DFT results

The Va_Bi⁰ defect (5-fold site) in a sheet of Bi₂Te₃ (bismuth telluride) (30-atom cell) was studied in BLYP, where its total magnetization of the cell equals 1 μ_B and its highest spin moment of any atom equals 0.450 μ_B.
Se substituting for Br in Sr4BiTe2Br [I4/mmm] (1 in 4) was studied in PBEsol (remark: doubtful), where its total magnetization of the cell equals 0.189 μ_B and its highest spin moment of any atom equals 0.055 μ_B.
Within SCAN+rVV10, the S_O defect (site 5 of 5) in H₂CuSeO₅ [P1̄] (1 in 20) is found to have a total magnetization of the cell of 4 μ_B and a highest spin moment of any atom of 0.737 μ_B.
I substituting for Se (site 1 of 2) in Mo2S3Se [R3m] (1 in 6) was studied in r2SCAN+D3(BJ) (remark: doubtful: the moment doesn't fit the electron count, so bands are partly filled on this k-mesh), where its total magnetization of the cell equals 0.625 μ_B and its highest spin moment of any atom equals 0.110 μ_B.